DFT results

A surface Rh atom (bonded to 9 Rh, and to Cl of the adsorbate; level with the adsorbate-free surface's top heavy atom; one of 10 alike) beside reacted GeCl4 (split into Ge (on Rh) and 4 × Cl (on Rh)) on pristine Rh(111) (coverage 1.01 per nm²) was studied in r²SCAN on r²SCAN+rVV10 geometries (remark: other products may be lower), where its Bader charge of Rh (ground state) equals 0.08 e, its Bader charge of Rh (with the core hole, counting its charge) equals -0.05 e and its range of the initial-state Rh 3d5/2 shifts over the like atoms (highest less lowest) equals 0.18 eV.